PBEsol run on Pt5PdCu4 (space group #123) finished: formation energy from the elements = -0.10 eV per atom
PBEsol run on AlGaGe4Sb2 (space group #82) finished: formation energy from the elements = 0.05 eV per atom
LDA run on MgCuSTe (space group #9) (remark: doubtful: it includes the strain energy of another functional's geometry) finished: formation energy from the elements = -0.57 eV per atom
rVV10 run on HfTe2Se (space group #6) finished: formation energy from the elements = -0.67 eV per atom
HSE06+D3(BJ) run on TaNi2Te3 (space group P21/m) (remark: doubtful: it includes the strain energy of another functional's geometry) finished: formation energy from the elements = -0.41 eV per atom
HSE06 run on SrLa3Zn2 (space group P4/mmm) (remark: doubtful: it includes the strain energy of another functional's geometry) finished: formation energy from the elements = -0.19 eV per atom
HSE06 run on Hf2CN4 (space group #164) finished: formation energy from the elements = -1.17 eV per atom
r2SCAN+SOC run on Ca3PtGa3Sn2 (space group #189) (remark: doubtful: it includes the strain energy of another functional's geometry) finished: formation energy from the elements = -0.69 eV per atom
SCAN run on Cs2KRbTe6 (space group Cm) (remark: doubtful: it includes the strain energy of another functional's geometry) finished: formation energy from the elements = -0.86 eV per atom
HSE06 run on La4Ru4AlGa (space group #5) finished: formation energy from the elements = -0.48 eV per atom
r2SCAN run on Cd2SiGePAs3 (space group #1) finished: formation energy from the elements = -0.19 eV per atom
r2SCAN+D3(BJ)-ATM run on Mg4Pt4ZnIn3 (space group #215) finished: formation energy from the elements = -0.63 eV per atom
optB88-vdW run on W3Mo2 (space group Fmmm) (remark: doubtful: it includes the strain energy of another functional's geometry) finished: formation energy from the elements = 0.00 eV per atom
SG4 run on Pb2Sn2SeSTe2 (space group #25) finished: formation energy from the elements = -0.37 eV per atom
OFR2 run on Zr3Nb3Sn2Pb (space group #189) (remark: doubtful: it includes the strain energy of another functional's geometry) finished: formation energy from the elements = -0.16 eV per atom
r2SCAN run on Cs4Ac3YTe8 (space group C2/m) finished: formation energy from the elements = -1.75 eV per atom